N on O's site in amorphous Ga-Zn oxide (Ga:Zn = 1:1), at an O site originally bonded to Ga at 1.89 Å, Zn at 1.94 Å, Zn at 1.97 Å, Zn at 2.05 Å
functional: HISS
remark: a learned potential made the glass; not checked against measurements, and a related check on crystals missed; one site in one model
transition level below conduction band (+1/-1): 1.98 eV
transition level above valence band (+1/-1): 1.89 eV

bare (-111) surface of monoclinic HfO2, surface O atom (bonded to 2 Hf, and to Si of the adsorbate; 0.1 Å above the adsorbate-free surface's top heavy atom) beside reacted SiH2(NHtBu)2 (split into C4H12NSi (on Hf and O) and C4H10N (on Hf)), adsorbate coverage of 0.76 per nm²
functional: PBEsol ΔSCF on r2SCAN+rVV10 geometries
remark: its lab check passed, but had no case like this; other products may be lower
core-level O 1s binding energy (from the vacuum level of the adsorbate-free surface, calibrated to one measured line): 536.70 eV
core-level O 1s binding-energy shift (relative to the substrate's own line): 1.04 eV